Calculated properties

formula & space group & theory & theoretical minimum direct energy gap [eV] \\
\hline
Lu2CoMnO6 & P21/c & r2SCAN+U & 2.11 \\